Computed values

ωB97M(2) with measured sublimation enthalpies run on the reaction Rh(hfac)(CO)2(g) + 2 CH3CH2OH(g) → Rh(s) + 2 CH2CO(g) + 3/2 C2H2(g) + 4 CO(g) + 6 HF(g), hfac: hexafluoroacetylacetonate (remark: the same calculation in ωB97M-V missed its lab check) finished: ΔH(298 K) of reaction = 5.74 eV